First-principles data

Within r2SCAN meta-GGA, the N-terminated diamond(110)/W5Si3 interface is found to have an interfacial energy of 6.18 J/m^2.
RuAs2(010) (Pnnm)/ZnGeP2(101) (I-42d) was studied in r²SCAN+rVV10, where its work of separation equals 1.12 J/m^2, its minimum distance across the interface d_min equals 2.39 angstrom and its interfacial dipole energy equals 0.18 eV.
NiSb(10-11) (P6_3/mmc) on top of AuBr(001) (P4_2/ncm) was studied in r²SCAN+rVV10 with HSE06 band edges (remark: this method failed a lab check: a barrier's change between two metals on one substrate), where its Schottky barrier height for electrons equals 1.33 eV and its Schottky barrier height for holes equals 1.17 eV.
Sn_Ge or Sn_Si substitutional defect at the NiSi0.5Ge0.5(10-1)/Si0.5Ge0.5(111) interface (1.88×10¹⁴ cm⁻²) was studied in r2SCAN meta-GGA (remark: an idealized interface; this method failed its lab check), where its Schottky barrier height for electrons equals 0.30 eV and its p-type Schottky barrier height equals 0.30 eV.
Within r2SCAN meta-GGA, a crystalline Zr electrode on amorphous HfO2, with 7 interfacial O atoms per nm² (remark: a learned potential made the glass) is found to have an electrode work function (WF) after interface cleavage of 3.734 eV and an unrelaxed W_sep of 3.314 J/m^2.
a HgCdTe2(001) (P-4m2) [zincblende (100)]/CdTe(100) (F-43m) stack was studied in r²SCAN+rVV10 with HSE06 band edges (remark: not checked against measurements), where its E_v(HgCdTe2) - E_v(CdTe) equals 0.21 eV and its E_c(HgCdTe2) - E_c(CdTe) equals -0.65 eV.
an IrF3(10-11) (R-3c)/SrSe(100) (Fm-3m) stack was studied in r²SCAN+rVV10 with HSE06 band edges, where its E_v(IrF3) - E_v(SrSe) equals -0.63 eV and its E_c(IrF3) - E_c(SrSe) equals -0.34 eV.
the monolayer ZrS2/As(0001) interface was studied in r²SCAN+rVV10, where its unrelaxed work of adhesion equals 0.387 J/m^2, its sheet-to-surface distance equals 2.801 angstrom, its WF of the contact equals 4.292 eV and its change in vacuum level upon adsorption of the 2D material equals 1.000 eV.
the ZnO(10-10)/Al interface was studied in r2SCAN meta-GGA, where its interfacial energy equals -4.56 J/m^2.
Within r²SCAN+rVV10, AlP(110) (F-43m)/Y2GeO5(20-1) (C2/c) is found to have a work of separation of 1.21 J/m^2, a minimum distance across the interface d_min of 1.73 angstrom and an interfacial dipole energy of 0.83 eV.
the monolayer α-In2Se3 (octahedral In down)/Zr(0001) interface was studied in r²SCAN+rVV10 (remark: the sheet didn't stay whole), where its unrelaxed work of adhesion equals 6.028 J/m^2, its sheet-to-surface distance equals 1.922 angstrom, its WF of the contact equals 4.364 eV and its change in vacuum level upon adsorption of the 2D material equals 0.471 eV.
Within r²SCAN with HSE06 band edges, crystalline Ag3Ni on amorphous ZrO2 with 2 O/nm² between them (remark: a learned potential made the glass; doubtful) is found to have a Schottky barrier height for holes of 2.799 eV.
In experiments on the interface of Si with CuInS2, the valence band offset is 0.08 eV (in size, core-level XPS). Within r²SCAN+rVV10, a Si(110) (Fd-3m)/CuInS2(110) (I-42d) stack is found to have an E_v(Si) - E_v(CuInS2) of 0.07 eV.
an Ir3Ba electrode on amorphous ZrO2 was studied in r2SCAN meta-GGA (remark: a learned potential made the glass), where its electrode work function (WF) after interface cleavage equals 2.345 eV and its unrelaxed W_sep equals 1.797 J/m^2.
Within r²SCAN+rVV10, I4/mcm V5Si3(101) on R-3m Ti5Al2C3(0001) is found to have a work of separation of 4.25 J/m^2, a minimum distance across the interface d_min of 2.46 angstrom and a Φ(V5Si3) − Φ(Ti5Al2C3) of -0.46 eV.
Within r²SCAN+rVV10 with HSE06 band edges, a KCl(110) (Fm-3m)/RuAl2(111) (Fddd) stack is found to have an E_v(KCl) - E_v(RuAl2) of -5.26 eV and an E_c(KCl) - E_c(RuAl2) of 0.74 eV.